First-principles data

AlLiCs2Cl6 in Fm-3m, No. 225 / HSE / a-axis lattice constant: 10.15 Å / mass per unit volume: 3.252 g/cc / mean NN distance: 2.638 Å / d_min(Al–first shell): 2.353 Å / d_max from Al to its first coordination shell: 2.353 Å
Ni2CuAl in P4/mmm / PET-OMat-S (machine-learned potential) / mean atomic volume: 11.5 Å³/atom
IrRuGeSi in Cmmm, No. 65 / r²SCAN+SOC / computed Eg: 0.00 eV
Al2InNAs2 in P3m1, No. 156, -1.5% biaxial strain in the (0001) plane / r²SCAN / a-axis lattice constant: 3.801 Å / cell length c: 9.440 Å / mass per unit volume: 4.677 g/cc / mean NN distance: 2.196 Å / d_min(As–first shell): 2.381 Å / d_max from As to its first coordination shell: 2.618 Å
PbZnF6 in R-3, No. 148, +3% uniaxial strain along [1-100], other dimensions held / mBJ / computed Eg: 3.28 eV
ordered In0.5Al0.5P0.75As0.25 in R3m, No. 160, -1.5% biaxial strain in the (0001) plane / r²SCAN (remark: without LO-TO splitting) / highest-frequency Γ mode without LO–TO splitting: 445 cm⁻¹
TiMg2O4 in Pbam, No. 55 / SCAN0 / computed Eg^dir: 5.348 eV
YHSSe in P21/m, No. 11 / DFT-LDA / average electron effective mass: 0.97 m0